Simulation summary

PBEsol+D3 run on AlGa2InO6 [No. 15], (110) slab, 13.0 Å film finished: calculated VBM–CBM gap = 2.1 eV
mTASK run on Bi3SbS6, thin film exposing the (110) face, about 8 Å thick (on the ordered crystal's own axes), with Te for the outermost S finished: calculated VBM–CBM gap = 0.9 eV